transition-state theory on r2SCAN+rVV10 gives the reaction aniline → C6H6N* + H* (by C-H scission) on bare Cu(100) (1.01 nm² cell, gas at 10 Pa) (remark: this method missed its lab check on sticking probabilities; with estimated vibrations) a log10 of the prefactor of the reaction from the adsorbed state in s⁻¹ (250 °C) of 12.9 and a log10 of the rate constant of the reaction from the adsorbed state in s⁻¹ (250 °C) of 0.6. LAK gives LiRh2Ge (Fm-3m) (r2SCAN-relaxed structure) a ballistic conductance per area (across the (001) plane) of 0.693 ×10¹⁵ S/m², a ballistic conductance per area (across the (110) plane) of 0.672 ×10¹⁵ S/m² and a ballistic conductance per area (across the (111) plane) of 0.680 ×10¹⁵ S/m². PBEsol + Landauer transport predicts that interstitial F at the (211) twin boundary in θ-CuAl2 (GB solute coverage = 2.71 atoms nm⁻²) (remark: the same calculation in r2SCAN missed its lab check on pure metals' clean boundaries; may include another fault beside the boundary; may not be converged) has a specific resistance added to the clean boundary's of 0.082 fΩ m², a specific resistance of 0.949 fΩ m², a mean electron reflection probability of 48.4 % and a Landauer conductance per area of 0.5098 ×10¹⁵ S/m². ωB97M-V/SMD//B3LYP-D4 gives B–F hydrolysis of [B(OH)2F-F]⁻ (aq, HF-assisted) (3 additional explicit water molecules, 1 M etchant, dissociative pathway) (remark: this method missed its lab check) a gas-phase electronic part of the Gibbs energy barrier at 25 °C of -87.8 kJ/mol, a continuum solvation part of the Gibbs energy barrier at 25 °C of 80.9 kJ/mol, a zero-point part of the Gibbs energy barrier at 25 °C of 12.5 kJ/mol, a thermal enthalpy part of the Gibbs energy barrier at 25 °C of -3.8 kJ/mol and an entropic (-TΔS) part of the Gibbs energy barrier at 25 °C of 59.3 kJ/mol. PBE0-D3(BJ)//ωB97X-D3(BJ) predicts that the gas-phase dissociation HfF2(NMe2) → HfF2 + NMe2 (remark: not checked against measurements; the spin-orbit correction may lower a closed shell slightly too much) has a bond dissociation energy at 0 K of 4.02 eV. r2SCAN gives Nb_Al at the (110) APB in nickel monoaluminide (Pm-3m) (R = 1/2[1-11], after in-plane sliding away from the ideal structure) a Bader charge of Nb (on the site nearest the fault plane) of 0.94 e, a distance from Nb to its nearest atom (on the site nearest the fault plane) of 2.481 Å, a Bader charge of Nb (far from the fault) of 1.10 e, a distance from Nb to its nearest atom (far from the fault) of 2.508 Å and a relaxation volume (far from the fault) of 7.1 Å³. RPBE//rev-vdW-DF2 gives Mo(321) with adsorbed MoO2Br (remark: the same calculation in rev-vdW-DF2 missed its lab check; some starts fell apart, so it may be short-lived) an adsorption energy (negative if bound) of -5.00 eV and a formation energy (against Mo(s), HBr(g), H2O(g) and H2(g)) of -3.77 eV. optB88-vdW//rev-vdW-DF2 gives SiI3CH2CHCH2* on Si-terminated NiSi2(111) (remark: the same calculation in rev-vdW-DF2 missed its lab check) an adsorption energy (negative if bound) of -1.41 eV and a formation energy (against CH4(g), SiH4(g), HI(g) and H2(g)) of -0.71 eV. r2SCAN predicts that an O atom (neighbours Ga at 1.83 Å (which has 2 O), Ga at 1.90 Å (4 O), In at 2.12 Å (5 O); 2.72 Å from the defect) at an O vacancy holding one H (charge 0; as H on metal; the missing O was bonded to 2 In and 1 Ga; nearest metals Ga at 1.9 Å, In at 2.0 Å, In at 2.3 Å, Ga at 3.3 Å and Zn at 3.4 Å) in a-InGaZnO (In:Ga:Zn = 3:2:1) (remark: a learned potential made the glass; it may ionize in a larger cell; this form is never the stable one in HSE06) has a net s spin on the atom (in its PAW sphere) of 0.005 electrons and a net p spin on the atom (in its PAW sphere) of 0.038 electrons. r2SCAN ΔSCF gives an In atom (neighbours O at 2.04, 2.08, 2.08 and 2.09 Å; nearest metal In at 3.12 Å; 2.55 Å from the defect) at interstitial H (charge +1; as a hydroxyl; nearest metals Zn at 2.4 Å, In at 2.6 Å, Ga at 2.6 Å, In at 2.8 Å and In at 2.9 Å) in non-crystalline InGaZnO4 formed by cooling at 270 kelvin per picosecond (remark: not checked against measurements; a learned potential made the glass; without the cell's charged background, about 0.2 eV higher per unit of positive charge) a core-level In 3d binding-energy shift (relative to its element's mean in the defect-free film) of 0.48 eV. scalar-relativistic r2SCAN predicts that an isolated Se⁰–Cs⁰ atom pair (lowest-energy state found, ratio of the interatomic potential to the unscreened nuclear repulsion) (remark: not checked against measurements) has a screening function (0.3 Å apart) of 0.121, a screening function (0.35 Å apart) of 0.0962, a screening function (0.4 Å apart) of 0.0761, a screening function (0.45 Å apart) of 0.0604, a screening function (0.5 Å apart) of 0.0491 and a screening function (0.6 Å apart) of 0.0339. HSE06 predicts that a Si dangling bond (backed by two Si and one Ge, a centre of the Pb family) near the interface of SiO2 on Si0.5Ge0.5(001) strained to the silicon lattice (depth in Si0.5Ge0.5 = 0.9 Å, relative to interface 1) (remark: one site in one model; this method missed its lab check) has an isotropic Si-29 hyperfine coupling of the atom with the most spin (charge state 0) of -287.2 MHz.